{"compound": "MoO8P2", "space_group": "C2, No. 5", "method": "r2SCANh", "magnetic moment per atom [Bohr magnetons per atom]": 0.00}
{"compound": "Na3Ni3O8Pt", "space_group": "R-3, No. 148", "method": "r2SCAN+U", "remark": "the magnetic order is undecided", "magnetic moment per atom [Bohr magnetons per atom]": 0.20}
{"compound": "CaGa2Ge2Li", "space_group": "P-3m1, No. 164", "method": "PBE", "magnetic moment per atom [Bohr magnetons per atom]": 0.00}
{"compound": "Ba2ThO4", "space_group": "Pbam", "method": "r2SCAN", "magnetic moment per atom [Bohr magnetons per atom]": 0.00}
{"compound": "NaCaPt2Cd", "space_group": "Pmmm", "method": "r2SCAN", "magnetic moment per atom [Bohr magnetons per atom]": 0.00}
{"compound": "6H-Ba3InO9Ru2", "method": "r2SCAN", "magnetic moment per atom [Bohr magnetons per atom]": 0.00}
{"compound": "TiCl2F", "space_group": "Immm", "method": "r2SCAN+U", "magnetic moment per atom [Bohr magnetons per atom]": 0.00}
{"compound": "Mn3O8Zn2", "space_group": "R-3m, No. 166", "method": "r2SCAN", "magnetic moment per atom [Bohr magnetons per atom]": 0.00}
{"compound": "AlMg2NaTe4", "space_group": "Pmn21, No. 31", "method": "HSEsol", "magnetic moment per atom [Bohr magnetons per atom]": 0.00}
{"compound": "Fe2MnGa", "space_group": "Cmcm", "method": "r2SCAN", "magnetic moment per atom [Bohr magnetons per atom]": 2.10}
{"compound": "CaO4Y2", "space_group": "Cmc21, No. 36", "method": "r2SCAN", "magnetic moment per atom [Bohr magnetons per atom]": 0.00}
{"compound": "N2OTe3Th3", "space_group": "P-4m2, No. 115", "method": "r2SCAN+rVV10", "magnetic moment per atom [Bohr magnetons per atom]": 0.00}
{"compound": "calcite-type CCoO3", "method": "r2SCAN", "magnetic moment per atom [Bohr magnetons per atom]": 0.00}
{"compound": "Li2MnS2", "space_group": "Ibam, No. 72", "method": "r2SCAN", "magnetic moment per atom [Bohr magnetons per atom]": 0.00}
{"compound": "I2Sr", "space_group": "Fm-3m, No. 225", "method": "r2SCAN+rVV10", "magnetic moment per atom [Bohr magnetons per atom]": 0.00}
{"compound": "Cd2CuGaTe4", "space_group": "I-42m, No. 121", "method": "r2SCAN", "magnetic moment per atom [Bohr magnetons per atom]": 0.00}
{"compound": "FeNiSb2", "space_group": "Pnnm, No. 58", "method": "r2SCAN", "magnetic moment per atom [Bohr magnetons per atom]": 0.00}
{"compound": "elpasolite Cs2F6FeK", "method": "HSE06", "magnetic moment per atom [Bohr magnetons per atom]": 0.50}
{"compound": "KPt4P", "space_group": "P4/nbm", "method": "r2SCAN", "magnetic moment per atom [Bohr magnetons per atom]": 0.00}
{"compound": "AlRuSc2", "space_group": "P4/mmm, No. 123", "method": "PBE", "magnetic moment per atom [Bohr magnetons per atom]": 0.00}
{"compound": "Co2Fe3AlO8", "space_group": "R3m", "method": "r2SCAN+U", "magnetic moment per atom [Bohr magnetons per atom]": 1.07}
{"compound": "Th2Pd2Sn", "space_group": "C2/c", "method": "r2SCAN", "magnetic moment per atom [Bohr magnetons per atom]": 0.00}
{"compound": "ordered Zr0.5Ti0.5B2", "space_group": "P6/mmm, No. 191", "method": "r2SCAN", "magnetic moment per atom [Bohr magnetons per atom]": 0.00}
{"compound": "KLi2TlCl4", "space_group": "I422", "method": "r2SCAN+rVV10", "magnetic moment per atom [Bohr magnetons per atom]": 0.00}